Computed values

1. C10H22MgN4O16P4 (P-1, #2), pressurized to 8 GPa: HSE06+D3(BJ) computed bandgap energy 5.47 eV
2. InP (Pm-3m): HSE12s computed bandgap energy 0.00 eV [experiment: InP (phase not stated): band gap = 1.35 eV (direct, unstrained)]
3. indium oxide bromide (InOBr) (Pmmn, #59): HSE06+D3(BJ) computed bandgap energy 3.43 eV
4. zirconium platinum iridium silicide Zr2PtIr3Si4 (P-4m2, #115): r²SCAN computed bandgap energy 0.00 eV
5. cobalt palladium silicide CoPdSi4 (R-3m, #166), lattice fixed to that of RuPdSi4: HSE03 computed bandgap energy 0.00 eV
6. SnSb2Se2Te2 (I-4m2): MN15-L computed bandgap energy 0.00 eV
7. C3H5P3O8 (Cmc21, #36): HISS computed bandgap energy 7.39 eV
8. Mn-Fe-Hg-Al compound Mn3FeHg2Al2 (Fmmm, #69), lattice fixed to that of Mn3FeZn2Al2: PBEsol+DMFT computed bandgap energy 0.00 eV